DFT results

crystal, space group, system, method, median free path (heat carriers) [nm], median speed (heat carriers) [km/s], median lifetime (heat carriers) [ps]
Ba5V3O12F, P63/m, at 300 K, r2SCAN, 30, 2.2, 9.4
Ti₅Ge₃, P6₃/mcm, at 600 kelvin, r2SCAN, 20, 3.0, 6.8